Simulation summary

Within PET-MAD, the In₂Mn₅Si(114) surface in No. 139 is found to have a non-dissociative N₂ adsorption energy for structures optimised and evaluated with a machine-learning interatomic potential of -2.14 eV. the Rh₅Pr₂B₄(010) surface in No. 69 was studied in PET-MAD, where its non-dissociative N₂ adsorption energy for structures optimised and evaluated with a machine-learning interatomic potential equals -1.53 eV. Within PET-MAD, the (121) surface of LaMoO3 in Pnma is found to have a non-dissociative N₂ adsorption energy for structures optimised and evaluated with a machine-learning interatomic potential of -1.58 eV. Within PET-MAD, the Hf₃BN₂(010) surface in No. 71 is found to have a non-dissociative N₂ adsorption energy for structures optimised and evaluated with a machine-learning interatomic potential of -0.93 eV.